At the r2SCAN with a full core hole level, an O atom (of a hydroxyl; neighbours Zn at 2.05 Å (which has 5 O), In at 2.26 Å (6 O), In at 2.27 Å (6 O); H at 0.968 Å; 0.97 Å from the defect) at interstitial H (charge +1; as a hydroxyl; nearest metals Zn at 2.5 Å, In at 2.7 Å, In at 2.8 Å, In at 2.8 Å and In at 3.4 Å) in amorphous indium gallium zinc oxide with an atomic ratio of In:Ga:Zn = 10:1:1 (remark: such values missed their lab check; a learned potential made the glass) shows a change in oxygen K-edge X-ray absorption onset energy from that of the same atom without the defect of 1.95 eV and a shift in the center of gravity of the O K-edge absorption relative to the same atom without the defect of 0.97 eV.
According to HSE06 on r2SCAN geometries, the nearest metal to an H on metal at an O vacancy holding two H (charge 0) in amorphous gallium-zinc oxide (1:2 Ga:Zn) (remark: such values missed their lab check; a learned potential made the glass; some sites include a lasting rearrangement of the glass) has a maximum magnitude of C_Q(⁷¹Ga) over 7 such Ga sites of 21.0 MHz and a 1σ width of the distribution of ⁷¹Ga quadrupolar coupling magnitudes C_Q over 7 sites where that atom is gallium of 3.8 MHz.